According to DFT-r2SCAN, Y8Si3SeS4 (No. 166) has a number of electrons in occupied 4d states per Y atom of 2.0, a number of electrons in occupied 3p states per Si atom of 3.2, a silicon 3p band centre (filled states only, Fermi level at zero) of -1.83 eV, a number of electrons in occupied 4p states per Se atom of 4.6, a selenium 4p band centre (filled states only, Fermi level at zero) of -4.70 eV and a number of electrons in occupied 3p states per S atom of 4.7.

According to r²SCAN+rVV10, La4NTeSe2 (No. 63) has a ρλ product along the least favorable axis of 47.3 ×10⁻¹⁶ Ω m².

According to DFT-r2SCAN, Ag5BiSe5 (No. 12) has a formation enthalpy of -0.11 eV atom⁻¹.

According to DFT-r2SCAN, Sc4AsTe3 (I4/mmm) has a formation enthalpy of -1.36 eV atom⁻¹.

According to DFT-r2SCAN, Ba2Au6ZnSn (C2/m) has a Ba 5d partial density of states at the Fermi level per eV per Ba atom of 0.43, an Au 5d partial density of states at the Fermi level per eV per Au atom of 0.055, a Zn 3d partial density of states at the Fermi level per eV per Zn atom of 0.008, a Sn 5s partial density of states at the Fermi level per eV per Sn atom of 0.066 and a Sn 5p partial density of states at the Fermi level per eV per Sn atom of 0.45.

According to DFT-r2SCAN, Ca2Au15Sb2 (No. 166) has a CIE 1976 lightness of 82, a redness (a*) of 2, a b* coordinate in CIELAB colour space of 7 and a metric chroma C*ab of 7.

According to DFT-r2SCAN, LaMg5Pt2 (No. 71) has a modulus of rigidity of 27.1 GPa, a modulus of elasticity in tension of 71.4 GPa, a Poisson's ratio ν of 0.32, a density ρ of 6.20 g/cm^3, a B of 65.8 GPa and an AU of 0.67.

According to r²SCAN+rVV10, SrCaN (C2/m) has an absorption cross section per particle volume (C_abs/V) for a small sphere immersed in water, 400 to 700 nm of 12 μm²/μm³ and an absorption cross section per particle volume (C_abs/V) for a small sphere immersed in water, 700 to 1350 nm of 16 μm²/μm³.

According to DFT-HSE06, PbZnBP2O9 (No. 2) has a calculated smallest direct gap of 2.63 eV and a calculated band gap in the presence of spin-orbit coupling of 2.62 eV.

At the DFT-r2SCAN level, HfNi2Si2 (No. 139) shows a bare Drude plasma energy of 5.49 eV, a minimum Drude plasma frequency over polarization directions of 4.78 eV, a lowest plasmon frequency of 18.83 eV, a percentage of solar radiation absorbed by an opaque slab of 45 %, a visible transmittance T_vis at a film thickness of 10 nm of 32 % and a spectral width of the hyperbolic regime of 0.00 eV.

At the DFT-r2SCAN level, K2Tl2ZnF6 (No. 12) shows an electron band mass of 0.92 m0.

According to DFT-r2SCAN, Y6Ge2C (No. 14) has a magnetic moment of 0.39 μB/atom.